- SnCa2O4 (Imma, orthorhombic), Bi_Sn, site fraction 1/4: r²SCAN lattice constant a 6.580 Å, lattice constant b 6.694 Å, lattice constant c 9.529 Å, mean distance from the doped site to its 6 nearest neighbours 2.258 Å, change in volume per atom 2.459 %
- Ga2NiBa (Cmcm, orthorhombic): r²SCAN lattice constant a 4.090 Å, lattice constant b 12.08 Å, lattice constant c 7.103 Å
- Pt5Fe (P-62m, hexagonal): r²SCAN lattice constant a 4.788 Å, lattice constant c 4.524 Å, density 19.06 g/cm³, mean distance to the nearest neighbour 2.761 Å, shortest distance between two atoms 2.758 Å
- L12 Pd3Ti (Pm-3m, cubic), Co_Ti, site fraction 1/8: r²SCAN lattice constant a 3.894 Å, mean distance from the doped site to its 12 nearest neighbours 2.765 Å, change in volume per atom -0.345 %
- Chevrel-phase Mo6YSe8, Br_Se (next to 3 Mo and 1 Y), site fraction 1/16: r²SCAN lattice constant a 9.513 Å, lattice constant c 11.87 Å, mean distance from the doped site to its 4 nearest neighbours 2.671 Å, change in volume per atom 0.360 %
- Ga4CuAg (P4/mmm, tetragonal): r²SCAN lattice constant a 4.087 Å, lattice constant c 6.281 Å
- Cu2GeTe3 (Cm, monoclinic), Be_Ge, site fraction 1/5: r²SCAN lattice constant a 7.291 Å, lattice constant b 12.60 Å, lattice constant c 4.173 Å, mean distance from the doped site to its 4 nearest neighbours 2.469 Å, change in volume per atom -2.385 %
- Ta2RhC (R-3m): r²SCAN lattice constant a 3.067 Å, lattice constant c 20.35 Å
- MnCuCs2Cl6 (I4/mmm, tetragonal): r²SCAN lattice constant a 7.211 Å, lattice constant c 9.935 Å, density 3.838 g/cm³, mean distance to the nearest neighbour 2.587 Å, mean distance from Cl to its nearest neighbour 2.350 Å
- W3MoC4 (P-6m2): r²SCAN lattice constant a 2.912 Å, lattice constant c 11.33 Å, density 13.89 g/cm³, mean distance to the nearest neighbour 2.197 Å, shortest distance between two atoms 2.195 Å
- Ca2HgBr6 (C2/m): r2SCAN+D3(BJ) lattice constant a 14.47 Å, lattice constant b 4.167 Å, lattice constant c 9.586 Å, density 4.465 g/cm³, mean distance to the nearest neighbour 2.861 Å, β of the conventional cell 102.0 °
- pyrochlore Mo2Y2O7, Bi_Mo, site fraction 1/8: r²SCAN lattice constant a 10.36 Å, mean distance from the doped site to its 6 nearest neighbours 2.323 Å, change in volume per atom 2.758 %
- Ni2ZrSi2 (Fmmm, orthorhombic): r²SCAN lattice constant a 5.307 Å, lattice constant b 5.304 Å, lattice constant c 9.637 Å, density 6.484 g/cm³, mean distance to the nearest neighbour 2.381 Å, mean distance from Zr to its 16 nearest neighbours 2.975 Å
- InSc3Y4N8 (Imm2, orthorhombic), Sr_Y (site 2 of 4), site fraction 1/8: r²SCAN lattice constant a 4.774 Å, lattice constant b 4.775 Å, lattice constant c 18.94 Å, mean distance from the doped site to its 6 nearest neighbours 2.481 Å, change in volume per atom 1.620 %
- BiIn2Te (Cmcm, orthorhombic): r²SCAN lattice constant a 4.674 Å, lattice constant b 18.29 Å, lattice constant c 6.221 Å, density 7.070 g/cm³, mean distance to the nearest neighbour 2.976 Å, shortest distance between two atoms 2.913 Å
- D022 Al3Ta, substitutional vanadium impurity at the Ta site, site fraction 1/9: r²SCAN lattice constant a 3.826 Å, lattice constant c 8.481 Å, mean distance from the doped site to its 12 nearest neighbours 2.780 Å, change in volume per atom -0.756 %
- Ir5RhPt2Al8 (Fmmm): r²SCAN (remark: doubtful: the k-mesh, or the interpolation on it, may be too coarse) lattice constant a 6.513 Å, lattice constant b 8.193 Å, lattice constant c 16.39 Å
- Nb, Ce_Nb, site fraction 1/32: r²SCAN lattice constant a 3.313 Å, mean distance from the doped site to its 8 nearest neighbours 2.901 Å, change in volume per atom 0.741 %
- Ga7P4As2Sb (Cm, monoclinic): r²SCAN lattice constant a 6.865 Å, lattice constant b 3.968 Å, lattice constant c 22.83 Å
- Ni3Co4Ir (P3m1, trigonal): PBEsol lattice constant a 2.527 Å, lattice constant c 16.04 Å, density 11.31 g/cm³, mean distance to the nearest neighbour 2.449 Å, shortest distance between two atoms 2.422 Å
- GaIn5As3Sb3 (P3m1, trigonal): r²SCAN lattice constant a 4.432 Å, lattice constant c 21.77 Å
- Mo2Hg2O7 (P-1, triclinic), substitutional vanadium impurity at the Mo site (site 1 of 2), site fraction 1/8: r²SCAN lattice constant a 7.062 Å, lattice constant b 7.115 Å, lattice constant c 8.112 Å, mean distance from the doped site to its 4 nearest neighbours 1.772 Å, change in volume per atom -2.734 %
- AlInHg2Cl4 (Cm, monoclinic), Pb_In, site fraction 1/4: r²SCAN lattice constant a 6.042 Å, lattice constant b 13.31 Å, lattice constant c 6.351 Å, mean distance from the doped site to its 8 nearest neighbours 3.183 Å, change in volume per atom -0.235 %
- ZnIr2Sc3 (P4/mmm, tetragonal): r²SCAN lattice constant a 3.204 Å, lattice constant c 10.03 Å